DFT results

| Compound | Symmetry | Case | Theory | Density of states within about 0.4 eV of the Fermi energy [states/eV per atom] |
|---|---|---|---|---|
| trigonal Pt2Ge | P31m, #157 | Sb substituting for Pt (10-fold site), 1/18 substitution | DFT-r2SCAN | 0.309 |